Calculated properties

Formula & Space group & Functional & Result \\
\hline
Sm2OSeF2 & P6_3/m & r2SCAN & u_rms of F along c at 298 K 0.087 angstrom; root mean square atomic displacement (F, ⊥ c, 298 K) 0.091 angstrom \\
scandium tantalate & Pnc2 & r2SCAN & √⟨u_a²⟩ of O at 298 K 0.072 angstrom; rms displacement of O along the b axis at 298 K 0.075 angstrom; u_rms of O along c at 298 K 0.074 angstrom \\
iron indium sulfide & I-42m & r2SCAN+rVV10 & u_rms of Fe along c at 298 K 0.104 angstrom; root mean square atomic displacement (Fe, ⊥ c, 298 K) 0.126 angstrom; u_rms of In along c at 298 K 0.122 angstrom; root mean square atomic displacement (In, ⊥ c, 298 K) 0.107 angstrom; u_rms of S along c at 298 K 0.111 angstrom; root mean square atomic displacement (S, ⊥ c, 298 K) 0.118 angstrom \\
Mn2CoSn & Imm2 & r2SCAN & √⟨u_a²⟩ of Mn at 298 K 0.094 angstrom; rms displacement of Mn along the b axis at 298 K 0.081 angstrom; u_rms of Mn along c at 298 K 0.086 angstrom; √⟨u_a²⟩ of Co at 298 K 0.100 angstrom; rms displacement of Co along the b axis at 298 K 0.086 angstrom; u_rms of Co along c at 298 K 0.081 angstrom \\
lithium manganese hydroxysulfate & P2_1/c & r2SCAN+U & √⟨u_a²⟩ of H at 298 K 0.135 angstrom; rms displacement of H along the b axis at 298 K 0.157 angstrom; u_rms of H along c at 298 K 0.170 angstrom; √⟨u_a²⟩ of S at 298 K 0.084 angstrom; rms displacement of S along the b axis at 298 K 0.085 angstrom; u_rms of S along c at 298 K 0.089 angstrom \\
monocalcium aluminate & P2_1/c & r2SCAN & √⟨u_a²⟩ of Ca at 298 K 0.092 angstrom; rms displacement of Ca along the b axis at 298 K 0.095 angstrom; u_rms of Ca along c at 298 K 0.093 angstrom; √⟨u_a²⟩ of Al at 298 K 0.076 angstrom; rms displacement of Al along the b axis at 298 K 0.069 angstrom; u_rms of Al along c at 298 K 0.068 angstrom \\
Mg2GeS4 & Pnma & r2SCAN & √⟨u_a²⟩ of Mg at 298 K 0.108 angstrom; rms displacement of Mg along the b axis at 298 K 0.108 angstrom; u_rms of Mg along c at 298 K 0.103 angstrom; √⟨u_a²⟩ of Ge at 298 K 0.089 angstrom; rms displacement of Ge along the b axis at 298 K 0.091 angstrom; u_rms of Ge along c at 298 K 0.075 angstrom \\
RbDyS2 & R-3m & r2SCAN+rVV10 & u_rms of Rb along c at 298 K 0.107 angstrom; root mean square atomic displacement (Rb, ⊥ c, 298 K) 0.127 angstrom; u_rms of Dy along c at 298 K 0.092 angstrom; root mean square atomic displacement (Dy, ⊥ c, 298 K) 0.081 angstrom; u_rms of S along c at 298 K 0.092 angstrom; root mean square atomic displacement (S, ⊥ c, 298 K) 0.090 angstrom \\